DFT results

cubic GaRhSb (space group F-43m)
functional: PBEsol
compression modulus: 126 GPa

Co2AuSn4 (space group R-3m)
functional: PBEsol
compression modulus: 115 GPa

tetragonal Mg2K2AsSb (space group P4mm)
functional: PBEsol
compression modulus: 26 GPa

rhombohedral Al9CaSr4 (space group R-3m)
functional: HSE06
compression modulus: 45 GPa